OH- and H-passivated Si(100)-2×1 (one of each per dimer, OH lining one side of the row and H the other), surface O atom (bonded to Si, and to Si of the adsorbate; level with the adsorbate-free surface's top heavy atom) beside the adsorbed product of the step O-H* + SiH2(NEt2)2 → O-SiH2(NEt2)* + HNEt2, adsorbate coverage of 0.85 per nm² | r²SCAN+rVV10 (remark: the surface is metastable, as it has a lower form; the product may have lower forms) | O–Si bond length 1.66 Å | r(O_surf–Si_ads) 1.63 Å